DFT results

formula  space group  case  method  result
triclinic Ni₈Ge₁₆B  P1, No. 1  without spin polarization  r2SCAN  E_f 0.00 eV/atom
orthorhombic TiSn₅O₁₂  Cmmm, No. 65  -  r2SCAN  E_f -2.10 eV/atom
orthorhombic TiSn₃O₈  Immm, No. 71  -  HSE06  magnetic moment 0.00 Bohr magnetons per atom
tetragonal ScSnO (001) surface  P4/nmm, No. 129  -  r2SCAN  surface energy per unit area 1.00 J/m^2
Li4Pr3Sn4  Immm  -  r2SCAN  B0 51 GPa
triclinic As₁₆S₁₇  P1, No. 1  germanium on the arsenic site (Ge_As)  the study of a defect (r2SCAN+rVV10, along one configuration coordinate)  Huang-Rhys factor of the defect 21.4; room-temperature spectral width of the acceptor emission 0.40 eV
orthorhombic aluminum tantalate  Pbcn, No. 60  -  a fit to the RPA's screening (on r2SCAN's bands)  screening wave vector 1.45 Å⁻¹
tetragonal TaNb₈  I4/mmm, No. 139  dilute Pt dopant  r2SCAN  Pt solution enthalpy -2.05 eV; Pt dissolution enthalpy under solute-saturated conditions -0.04 eV; ΔV_rel(Pt) -4.8 Å3